First-principles data

formula	symmetry	case	functional	remark	result
hafnon (hafnium silicate)	-	ruthenium diffusing interstitially, path: the lowest for long-range travel along one line, charge +1	r2SCAN	a change of spin could lower the barrier; the supercell may bias an open shell's anisotropy; not checked against measurements	lowest principal value of the saddle's elastic dipole less the ground state's orientation average (positive if it expands the crystal) -2.1 eV; middle principal value of the saddle's elastic dipole less the ground state's orientation average (positive if it expands the crystal) 4.4 eV; highest principal value of the saddle's elastic dipole less the ground state's orientation average (positive if it expands the crystal) 5.2 eV
amorphous In-Zn oxide (In:Zn = 2:1)	-	In atom (bonded to 6 O; 3.95 Å from the defect) at an O vacancy holding one H (charge -1; as H on metal; the missing O was bonded to 3 In; nearest metals In at 1.7 Å, In at 1.9 Å, In at 2.2 Å, In at 3.3 Å and In at 3.7 Å)	r2SCAN	such values missed their lab check, which had only other elements; a learned potential made the glass; it may ionize in a larger cell; metals trap two of the electrons, and in HSE06 such forms are almost never as stable as charge +1; the sign means little, as η is near 1	quadrupole coupling C_Q of ¹¹⁵In 105 MHz; field-gradient asymmetry η 0.93
sphalerite (zinc sulfide)	-	P_S defect, net spin moment: 1 μB for charge 0, 0 μB for charge -1	DD-r²SCAN + one-dimensional multiphonon theory with HSE06 coupling	from an extrapolated curve; other routes probably dominate; such values missed their lab check badly, and real capture can be far faster	direct multiphonon capture cross-section at 300 K (hole capture at charge -1) 1.6e-17 cm²
acetic acid adsorbed on fluorinated bixbyite In2O3(111), with 10.1 F per nm²	-	undissociated, 0.56 molecules/nm²	rev-vdW-DF2//r²SCAN+rVV10	not checked against measurements; one of several forms of this termination	adsorption energy (negative if bound) -1.36 eV
non-crystalline In–Ga–Zn oxide with [In]:[Ga]:[Zn] = 1:4:1	-	Ga atom (bonded to 4 O; 3.28 Å from the defect) at an O vacancy holding one H (charge +1; as H on metal; the missing O was bonded to 1 In, 1 Ga and 1 Zn; nearest metals Ga at 1.9 Å, In at 2.2 Å, Zn at 2.2 Å, Ga at 3.4 Å and Ga at 3.6 Å)	r2SCAN	such values missed their lab check; a learned potential made the glass	quadrupole coupling C_Q of ⁷¹Ga 17.3 MHz; field-gradient asymmetry η 0.29
second activated complex formed when an aqueous OH⁻ ion cleaves the silicon–germanium bond of the SiGe model compound Si(GeH3)(OH)2-GeH3	-	2 further explicit waters, etchant at 1 mol/L, associative path; at this point: Si-Ge breaks	B3LYP-D4/C-PCM	-	Si-Ge distance (bond to the leaving group) 2.949 Å; magnitude of the imaginary frequency 85 cm-1
cubic Cu (copper)	No. 225	lead as a solute on the (111) face, unreconstructed vicinal (557) surface, A-type steps, terrace width 12.4 Å, one Pb per 7.6 Å of step length, relative to Pb substituting for a surface Cu atom at the terrace center	r²SCAN+rVV10 on rescaled PBEsol geometries	not checked against measurements; sensitive to the k-mesh	site energy (in place of a step-edge Cu atom) -0.34 eV; site energy (in place of a top-layer Cu atom at the step's foot) 0.48 eV; site energy (attached to the step as an adatom, with the extra Cu atom at the bulk's energy) -0.26 eV; site energy (as an adatom on the terrace, with the extra Cu atom at the bulk's energy) 0.36 eV
bare Ni(111) surface	-	ordered monolayer of the sulfonic acid C6H6O3S (R-SO3H → RSO3* + ½ H2, R = phenyl), 3.85 × 10¹⁴ molecules/cm², 2 per cell	optB88-vdW on rev-vdW-DF2 geometries	not checked against measurements; uncertain by about 0.2 μB	change in the ferromagnetic slab's spin moment on coating 0.2 μB per molecule
product complex of the gas-phase ligand exchange Ti(N(CH3)2)2Cl2 + SiH2Cl2 → Ti(N(CH3)2)Cl3 + SiH2ClN(CH3)2	-	singlet spin state	PW6B95-D3(BJ)//ωB97X-D3(BJ)	not checked against measurements	enthalpy at 298 K relative to the separated reactants -62.5 kJ/mol
amorphous gallium-zinc oxide (5:1 Ga:Zn)	-	O atom (bonded to 2 Ga and 2 Zn; 2.61 Å from the defect) at an O vacancy holding one H (charge -1; as H on metal; the missing O was bonded to 2 Ga and 2 Zn; nearest metals Zn at 1.6 Å, Ga at 1.8 Å, Ga at 2.1 Å, Zn at 2.2 Å and Ga at 3.2 Å)	HSE06 on r²SCAN geometries	such values missed their lab check; a learned potential made the glass; metals trap two of the electrons	quadrupole coupling C_Q of ¹⁷O 3.77 MHz
reaction Ru(dmbd)(CO)3* → Ru(dmbd)(CO)2* + CO* on Al-terminated RuAl(100) precovered with 6.2 CH3 per nm²	-	1.61 nm² cell, dmbd: 2,3-dimethylbutadiene	RPBE//rev-vdW-DF2	the barrier may be too high, as the path starts above the reactants' lowest state; a lower path may have been missed; DFT didn't follow the whole path	energy of the transition state relative to the gas-phase reactant 3.40 eV
monoclinic zirconia	-	Li_Zr defect, charge -2, spin 1/2, about C1 symmetry, nucleus: O with 2 Zr at 1.96 to 1.99 Å and 1 Li at 2.15 Å, 2.82 Å from the atom with the most spin	r²SCAN on HSE06 geometries	this charge is never the stable one	quadrupole coupling eQVzz/h of ¹⁷O 1.25 MHz; net spin on the atom (in its Voronoi cell) 0.029 electrons